{"compound": "MoReS4", "space_group": "P-6m2", "system": "at 2 GPa", "method": "DFT-LDA", "average DOS within approximately ±0.2 eV of the Fermi level [states/eV per atom]": 0.512}
{"compound": "Nb1 S3 Se3 W2", "system": "freestanding sheet", "method": "GFN1-xTB (tight binding)", "average DOS within approximately ±0.2 eV of the Fermi level [states/eV per atom]": 0.658}
{"compound": "Ge1 Na6 S1", "space_group": "P6̄m2", "system": "P = 4 GPa", "method": "DFT-LDA", "average DOS within approximately ±0.2 eV of the Fermi level [states/eV per atom]": 0.257}
{"compound": "InHgB2C2", "space_group": "P-3m1", "method": "DFT-LDA", "average DOS within approximately ±0.2 eV of the Fermi level [states/eV per atom]": 0.335}